Simulation summary

Within LAK on r2SCAN geometries, Ga-doped wurtzite CdSe (P6₃mc) with Ga on 2.78% of the Cd sites (4.9×10²⁰ cm⁻³) (periodic array of neutral dopants, at the undoped r2SCAN+rVV10 lattice, no spin-orbit coupling) (remark: the same calculation in HSE06 missed its lab check) is found to have a calculated change in the band gap on doping (between the host-like band edges) of -0.083 eV.
2H-MoS2 (space group P63/mmc) with Br replacing 2.08% of the S atoms (7.7×10²⁰ cm⁻³) (bulk layered crystal, periodic array of neutral dopants, at the undoped r2SCAN+rVV10 lattice, site symmetry 3m, no spin-orbit coupling) was studied in HSE06 on r2SCAN+rVV10 geometries (remark: not checked against measurements; another form is close in energy, and other methods may prefer it; its carriers are neither clearly free nor bound), where its calculated change in the band gap on doping (between the host-like band edges) equals -0.017 eV.
Within HSE06 on r2SCAN geometries, BP (F-43m) at 6.25% Ge occupancy of the B site (2.7×10²¹ Ge atoms per cm³) (periodic array of neutral dopants, at the undoped r2SCAN lattice, no spin-orbit coupling) (remark: this method missed its lab check) is found to have a calculated change in the band gap on doping (between the host-like band edges) of -0.249 eV.
InN:Sn (P6_3mc, N_Sn = 4.5×10²⁰ cm⁻³, substitutional on 1.39% of the In sublattice) (periodic array of neutral dopants, at the undoped r2SCAN lattice, no spin-orbit coupling) was studied in TASK on r2SCAN geometries (remark: the same calculation in HSE06 missed its lab check), where its calculated change in the band gap on doping (between the host-like band edges) equals -0.033 eV.
α-Ga2O3:Nb (R-3c) with Nb_Ga on 3.12% of Ga sites, 1.3×10²¹ cm⁻³ (periodic array of neutral dopants, at the undoped r2SCAN lattice, no spin-orbit coupling) was studied in LAK on r2SCAN geometries (remark: the same calculation in HSE06 missed its lab check), where its calculated change in the band gap on doping (between the host-like band edges) equals 0.140 eV.
the 4H polytype of SiC (P6₃mc) in which titanium occupies 1.56% of the carbon sites (7.6×10²⁰ dopants per cm³) (periodic array of neutral dopants, site beside 4 Si (quasi-cubic), at the undoped r2SCAN lattice, site symmetry m, no spin-orbit coupling) was studied in HSE06 on r2SCAN geometries (remark: this method missed its lab check; other states lie between the host-like edges), where its calculated change in the band gap on doping (between the host-like band edges) equals 0.157 eV.
Within LAK on r2SCAN geometries, cerium-doped β-Ga2O3 (C2/m) at a doping level of 6.3×10²⁰ cm⁻³ (1.67% of the gallium sites) (periodic array of neutral dopants, site beside 6 O, at the undoped r2SCAN lattice, no spin-orbit coupling) (remark: the same calculation in HSE06 missed its lab check; dopant states pin the Fermi level, so the carrier count is an estimate) is found to have a calculated change in the band gap on doping (between the host-like band edges) of 0.077 eV.
SiGe (F-43m) at 6.25% Mg occupancy of the Ge site (1.5×10²¹ Mg atoms per cm³) (ordered alloy, periodic array of neutral dopants, at the undoped r2SCAN lattice, no spin-orbit coupling) was studied in LAK on r2SCAN geometries (remark: the same calculation in HSE06 missed its lab check), where its calculated change in the band gap on doping (between the host-like band edges) equals -0.296 eV.